Simulation summary

| compound | space group | expt. | functional | remark | result |
|---|---|---|---|---|---|
| Ag2Al2SO3 | Pc | - | MACE-MPA-0 (machine-learned potential) | - | bulk modulus B_0 73 GPa |
| Ni2AuAg | Fm-3m | - | PBEsol | - | average volume per atom 13.5 Å³/atom |
| Sn4Ge7Si | P3m1 | - | HSE06 | - | average volume per atom 26.5 Å³/atom |
| KRb3SeSO6 | P3m1 | - | PBEsol | doubtful | hole effective mass (harmonic mean over directions) 5.618 mₑ |
| HfRhAu2 | P4/mmm | - | SCAN | - | formation energy from the elements -0.62 eV atom⁻¹ |
| Ta3Pb | Cmmm | Ta3Pb (Pm-3n): band gap = 0 eV (a metal, no gap) | HSE06 | doubtful | computed band gap 0.00 eV |
| In3Al2P2Bi3 | R3m | - | PBEsol | without LO-TO splitting | highest optical phonon frequency at Γ 304 cm-1 |
| ScPtSn | P63mc | - | optPBE-vdW | doubtful | density of states within about 0.2 eV of the Fermi energy 0.746 states/eV per atom |